Calculated properties

We ran DFT-r2SCAN on a Ga atom (bonded to 4 O; 3.70 Å from the defect) at an O vacancy holding one H (charge +1; as H on metal; the missing O was bonded to 2 In and 1 Ga; nearest metals Ga at 1.8 Å, In at 2.2 Å, In at 3.0 Å, Ga at 3.7 Å and Ga at 3.7 Å) in amorphous InGaZnO4 (remark: not checked against measurements; a learned potential made the glass; without the cell's charged background, about 0.2 eV higher per unit of positive charge; with the core hole its sign may differ) and found that its initial-state chemical shift of the Ga 1s binding energy from its mean in the defect-free film is -0.41 eV and its defect-induced initial-state shift in the Ga 1s binding energy of the same atom is 0.04 eV.